When H interstitial in amorphous SnO$_2$ is calculated with HSE06 + transition-state theory with r2SCAN prefactors (remark: a learned potential made the glass; the activation energy is too high, to judge by measurements on In-Ga-Zn oxides), the standard deviation over samples of the activation energy of the defect's diffusivity (charge +1, 100 to 400 °C) is 0.19 eV.